DFT results

tungsten(IV) sulfide, 2D slab, in-plane ε_xx = ε_yy = +1.5% | HSE06 | VBM depth below vacuum: 6.1 eV
Ag2Ni3VO8 (space group Cc, No. 9) | PBE+U | ΔH_f: -1.2 eV per atom
CsGaCuAs2 (space group P-4m2, No. 115) | LDA | atomic volume: 26 Å^3/atom
ScGaO3 (space group Pnma, No. 62) | MACE-MPA-0 (machine-learned potential) | energy difference ΔE with respect to the C2/m phase: -8.18 meV per atom
Ga2Al2As3Bi (space group Pm, No. 6) | PBE | shortest bond length from Ga to its first coordination sphere: 2.528 Å | maximum distance from Ga to its first-shell neighbors: 2.686 Å
monoclinic LiYO2, (001) biaxial strain, ε = -1.2% | PBE | total energy per atom referenced to zero strain: 2.094 meV per atom | average of the two in-plane principal stresses (tension taken as positive): -1.919 GPa
Li8BaSrB4O12 (space group Cmmm, No. 65) | MACE-MPA-0 (machine-learned potential) | atomic volume: 12 Å^3/atom
KHgAs3O6 (space group R3, No. 146) | MACE-MPA-0 (machine-learned potential) | atomic volume: 20 Å^3/atom